First-principles data

Compound & System & Theory & Remark & Result \\
\hline
bare GaN(101̄0) surface & Ti atom (bonded to 4 Cl, and to 2 N of the surface) of intact adsorbed TiCl4, adsorbate coverage of 1.01 per nm² & PBEsol ΔSCF on r2SCAN+rVV10 geometries & its lab check passed, but had no case like this; partly dissociated, with a bond stretched by over 18%; its calibration, in a metal, may not carry over; less sure, as electrons probably drifted into a level that the hole pulls down; less sure for a transition metal in a compound & Ti 2p3/2 binding energy (referenced to the vacuum level of the adsorbate-free surface, calibrated to one measured line) 461.72 eV \\
reaction Rh(EtCp)(cod)* + O* → Rh(cyclo[C(CHCH3)CHCHCHCH])(cod)* + OH* on Rh(100) & cod: 1,5-cyclooctadiene & rev-vdW-DF2 & - & C-H separation at the saddle point for the dissociating bond 1.44 Å; H-O bond length in the transition state (forming bond) 1.40 Å; modulus of the imaginary harmonic frequency of the transition structure on a rigid slab 1417 cm^-1; q_ads(TS), net Bader charge -0.53 e; ΔE_ZPE‡ for the forward reaction -0.11 eV \\